According to HSE06, C<sub>23</sub>H<sub>13</sub>NO<sub>2</sub> (#11) has a calculated minimum direct energy gap of 2.37 eV and a calculated energy gap including spin-orbit interaction of 2.33 eV. At the HSE06 level, lanthanum oxynitrate (#59) shows a calculated E<sub>gap</sub> of 4.22 eV. According to r2SCAN+U+rVV10, LiTiBr4 (P2/m) has a mean Bader charge on lithium atoms of 0.90 e, a mean Bader charge on titanium atoms of 1.80 e and a mean Bader charge on bromine atoms of -0.68 e. At the r2SCAN level, Au<sub>2</sub>AgCu<sub>2</sub>Pd<sub>2</sub> (#12) shows a Pd 4d contribution to N(E<sub>F</sub>) in states per eV per Pd atom of 0.28, a Cu 3d contribution to N(E<sub>F</sub>) in states per eV per Cu atom of 0.096, an Ag 4d contribution to N(E<sub>F</sub>) in states per eV per Ag atom of 0.051 and an Au 5d contribution to N(E<sub>F</sub>) in states per eV per Au atom of 0.076.